Simulation summary

At the PBEsol on HSE06 geometries level, the C–Mg complex (C_O–Mg_Al) in sapphire (Al2O3) (charge -1, spin 1, about C1 symmetry, nucleus: Al with 5 O at 1.85 to 1.99 Å and 1 C at 2.07 Å, 2.07 Å from the atom with the most spin) shows a ²⁷Al quadrupolar coupling constant of -3.93 MHz and a Voronoi spin population of the atom of 0.061 electrons. According to PBEsol on HSE06 geometries, the Zn–vacancy complex (Zn_Al–V_N) in AlN (charge -1, spin 1/2, about Cs symmetry, nucleus: Al with 3 N at 1.90 to 1.94 Å, 3.11 Å from the atom with the most spin, mean of 2 alike) has a ²⁷Al quadrupolar coupling constant of 6.25 MHz and a Voronoi spin population of the atom of 0.162 electrons.